First-principles data

[r2SCAN ΔSCF on r2SCAN+rVV10 geometries] Ru(0001)-p(2×2)-O (θ = 1/4, hcp sites), surface Ru atom (bonded to O and 9 Ru, and to B of the adsorbate; 1.1 Å below the adsorbate-free surface's top heavy atom) beside intact adsorbed BH3, coverage 0.99 × 10¹⁴ cm⁻² (remark: its lab check passed, but had no case like this; at best metastable, as a reacted form is lower): BE(Ru 3d5/2) relative to the Fermi edge with single-line experimental calibration = 279.94 eV, Ru 3d5/2 core-level shift with respect to the substrate line = -0.05 eV, Ru 3d5/2 initial-state shift vs. the substrate line = -0.03 eV, final-state (screening) contribution to the Ru 3d5/2 binding energy shift from the substrate line = -0.02 eV